Simulation summary

crystal & system & method & remark & result \\
\hline
regular Ge-Ge bond plus O near the nitrided-GeO$_{2}$-on-Ge(001) interface & depth in Ge = 1.1 Å, relative to interface 2 & TASK & one site in one model; one charge is only metastable; the defect moves or rebonds away from this site; its rebonding leaves an atom further out short of a bond; the same calculation in HSE06 missed its lab check & E(+2/0) − E$_{V}$, with E$_{V}$ of Ge -0.73 eV \\
single Ge vacancy in the near-interface region of HfO$_{2}$ on (001)-oriented Ge & 7.5 Å into the germanium beneath its HfO$_{2}$-covered top (001) surface (interface 1), position bonded to 4 Ge & HISS & one site in one model; one charge is only metastable; not converged with the cell's size; an unsure charge correction; the same calculation in HSE06 missed its lab check & E(-3/-4) − E$_{V}$, with E$_{V}$ of Ge 1.26 eV \\